First-principles data

Calculations on the gas-phase dissociative electron attachment e⁻ + Zr(NH2)2(NMe2) → Zr(NH2)(NMe2)⁻ + NH2 with r²SCAN-D4//ωB97X-D3(BJ) (remark: not checked against measurements) yield a thermochemical threshold energy at 0 K of 4.00 eV.